Simulation summary

compound, space group, case, experimental value, method, remark, result
triclinic WTe3O12, #2, -, -, r2SCAN+rVV10, -, net magnetization 0.0 μB per atom
orthorhombic RhLa3Se2, #71, -, -, r²SCAN, -, enthalpy of formation -1.7 eV per atom
tetragonal ZrSiO4, #141, -, "shear modulus = 109 GPa (zircon, single crystal, 298 K, isotropic average, nonmetamict), Young's modulus = 195 GPa (zircon, 298 K)", r²SCAN, -, elastic shear modulus 106 GPa; modulus of elasticity 276 GPa
tetragonal Cd2SiS4, #82, -, -, r2SCAN+rVV10, -, elastic shear modulus 21 GPa; modulus of elasticity 53 GPa
tetragonal Pd3Sc2Y, #123, -, -, r²SCAN, -, mean atomic volume 19 Å³/atom
orthorhombic CuCa4, #63, -, -, PBEsol, -, enthalpy of formation 0.0 eV per atom
orthorhombic HgNi2Y2, #71, -, -, r²SCAN, -, enthalpy of formation -0.4 eV per atom
AgNi2TeO6, P1, -, -, "r2SCAN+U, from the elastic constants", -, compressional wave speed in the polycrystal 5.87 km/s; polycrystalline transverse sound velocity 2.88 km/s; θ_D from the elastic constants C_ij 426 K
monoclinic MnAgO2, #12, -, -, Slack's formula on r2SCAN+U's elastic constants, -, κ_lat at 300 K from Slack's equation 2.62 W/(m K)
orthorhombic In4Co2Sc5, #55, -, -, r²SCAN, -, incompressibility 83 GPa
tetragonal Sn2BeMgP4, #82, (101)-oriented surface, -, r2SCAN+rVV10, may be polar, E_surf 1.2 J/m^2
orthorhombic Al2CoY, #63, -, -, "r2SCAN, from the optical spectrum", -, Drude plasma energy ħω_p 3.67 eV
rhombohedral Ti8C5, #166, -, -, PBEsol, -, enthalpy of formation -0.8 eV per atom
CsGaPH, P3m1, -, -, "MPB, on r2SCAN with the gap of HSE06", -, minimum pitch between two waveguides at 1550 nm 1549 nm
cubic SnSr6O8, #225, start: r²SCAN, -, G0W0@r2SCAN, -, smallest direct quasiparticle gap from G0W0 on top of r2SCAN 4.68 eV; lowest direct bandgap relative to the fundamental bandgap (one-shot GW from r2SCAN) 0.06 eV
Pt5Ge, C2/m, -, -, r²SCAN, -, incompressibility 237 GPa